Simulation summary

compound	space group	experimental value	theory	result
Mn5S8	F-43m	-	HSE06+D3	volumetric mass density 3.63 g/cm^3; energy above the convex hull of competing phases 295 meV atom⁻¹
CuCdNb₄Br₄F₂₄	P1̄	-	rev-vdW-DF2	volumetric mass density 3.81 g/cm^3; energy above the convex hull of competing phases 20 meV atom⁻¹
calcium indium titanium oxide (CaIn₂TiO₆)	R3	-	r2SCAN meta-GGA	volumetric mass density 5.52 g/cm^3; energy above the convex hull of competing phases 95 meV atom⁻¹; cohesion energy 5.41 eV/atom
cadmium ruthenium niobium oxide (Cd₈Ru₃Nb₅O₂₈)	C2	-	r2SCAN meta-GGA	volumetric mass density 6.43 g/cm^3; energy above the convex hull of competing phases 15 meV atom⁻¹; cohesion energy 5.08 eV/atom
tantalum rhodium silicide (TaRh₃Si)	P6₃/mmc	-	r2SCAN meta-GGA	volumetric mass density 11.31 g/cm^3; energy above the convex hull of competing phases 279 meV atom⁻¹; cohesion energy 6.28 eV/atom; DOS(EF) 0.23 per eV per atom
gallium phosphate (GaPO₄)	C222₁	density 3.26 g/cm³ (orthorhombic (pseudotetragonal), metastable modification, X-ray density)	r2SCAN meta-GGA	volumetric mass density 3.27 g/cm^3; energy above the convex hull of competing phases 8 meV atom⁻¹; cohesion energy 5.24 eV/atom
hafnium phosphide (HfP)	P6₃/mmc	HfP (hexagonal, P63/mmc): density 9.78 g/cm³ (theoretical (X-ray) density)	r²SCAN+rVV10	volumetric mass density 9.53 g/cm^3; cohesion energy 6.48 eV/atom; DOS(EF) 0.445 per eV per atom
Fe₃Co₃Be₂ intermetallic	P4mm	-	revTPSS	volumetric mass density 7.61 g/cm^3; DOS(EF) 0.56 per eV per atom
MoN	P3m1	MoN (hexagonal): density 9.18 g/cm³ (theoretical (full) density)	r2SCAN meta-GGA	volumetric mass density 9.13 g/cm^3; cohesion energy 5.71 eV/atom; DOS(EF) 0.42 per eV per atom
zinc iron nitride (Zn₂Fe₃N₃)	P6₃/mmc	-	r2SCAN meta-GGA	volumetric mass density 5.74 g/cm^3; cohesion energy 3.85 eV/atom; DOS(EF) 0.396 per eV per atom
Ti₂WMo₂Mn₆In	Immm	-	r2SCAN meta-GGA	volumetric mass density 8.42 g/cm^3; cohesion energy 4.12 eV/atom; DOS(EF) 0.744 per eV per atom
copper cobalt tin sulfide (Cu₂Co₃SnS₈)	R3̄m	-	r²SCAN+rVV10	volumetric mass density 4.97 g/cm^3; cohesion energy 4.17 eV/atom; DOS(EF) 0.465 per eV per atom
rubidium indium telluride (RbInTe₂)	C2/c	-	r²SCAN+rVV10	volumetric mass density 4.65 g/cm^3; energy above the convex hull of competing phases 28 meV atom⁻¹; cohesion energy 2.99 eV/atom
calcium silver selenide (CaAgSe₂)	R3m	-	r2SCAN meta-GGA	volumetric mass density 5.16 g/cm^3; energy above the convex hull of competing phases 25 meV atom⁻¹; cohesion energy 3.69 eV/atom; DOS(EF) 0.14 per eV per atom
CoPd5Sb3	Amm2	-	r2SCAN meta-GGA	volumetric mass density 10.33 g/cm^3; energy above the convex hull of competing phases 98 meV atom⁻¹; cohesion energy 3.95 eV/atom; DOS(EF) 0.44 per eV per atom
NiSi₂Se₅F	P1̄	-	r²SCAN+rVV10	volumetric mass density 3.93 g/cm^3; energy above the convex hull of competing phases 136 meV atom⁻¹; cohesion energy 3.95 eV/atom; DOS(EF) 0.14 per eV per atom